FeTe$_{2}$, (010)-oriented film, ~9 Å thick, outermost Te replaced by Se
functional: PBE
mean density of states in a window of roughly ±0.2 eV centred on E$_{F}$: 0.750 states/eV per atom
spin polarisation of the electronic states near the Fermi level: -25.82 %
maximum site-projected spin moment: 1.285 μB

cubic La$_{4}$As$_{3}$N [Pm-3m, No. 221]
functional: PBE
remark: doubtful
Hill shear modulus: 43.12 GPa
VRH-averaged elastic modulus E: 107.6 GPa
Poisson's ratio ν$_{H}$ in the Hill approximation: 0.247
longitudinal sound velocity v$_{l}$ (polycrystalline): 4.613 km/s
v$_{t}$ (polycrystal): 2.674 km/s
Debye characteristic temperature from elastic data: 293.3 K

tetragonal Fe$_{4}$Co(001) slab [I4/mmm, No. 139], d$_{slab}$ = 14.3 Å
functional: r²SCAN+rVV10
work function: 3.8 eV

hexagonal MoN [P6$_{3}$/mmc, No. 194], neutral N vacancy defect, (0001)-oriented, in-plane biaxial strain of -0.8%, supercell size 32 atoms
functional: PBEsol
mean outward relaxation of the nearest neighbours around the defect: -0.004 Å
largest displacement of a host atom: 0.049 Å